DFT results

compound  symmetry  system  theory  remark  E_vac − EF [eV]
SrAu3 (11-20)  R-3m, #166  9.3 Å film  r²SCAN+SOC  doubtful  4.24
SnTe3 (100)  P4/nmm, #129  11.0 Å film  rev-vdW-DF2  -  4.57